Simulation summary

Crystal	Symmetry	Functional	Result
Ge6La2Ni	Cmce, orthorhombic	DFT-r2SCAN	shear modulus 62 GPa; tensile modulus 151 GPa
GeHg2P4Si	I-4, tetragonal	Boltzmann equation in the hybrid HSE06	ratio of coherences' conductivity κC to total lattice thermal conductivity at room temperature (Boltzmann equation, HSE06) 1.48 %; lattice thermal conductivity anisotropy ratio κ_max/κ_min at room temperature (BTE, HSE06) 1.24; smallest principal value of the HSE06 BTE lattice thermal conductivity tensor at room temperature 3.14 W m⁻¹ K⁻¹; average fractional linewidth Γ/ω at room temperature from the HSE06 phonon BTE 1.04 %; directionally averaged HSE06 κL at room temperature 3.6 W m⁻¹ K⁻¹
Cs5P3Sn	P21/c, monoclinic	DD-r2SCANH with spin-orbit coupling	computed electronic band gap 1.9 eV
BGeH4NO4	Pna21, orthorhombic	DFT-r2SCAN	electron density-of-states effective mass 0.50 m_0; m*_DOS,h 9.18 m_0; closest approach in energy of the next band to the lowest conduction band in the vicinity of the CBM 1.32 eV; electron effective mass in the lightest direction 0.48 m_0; heaviest principal electron mass 0.53 m_0; abs(Ec↑ − Ec↓) 0.00 eV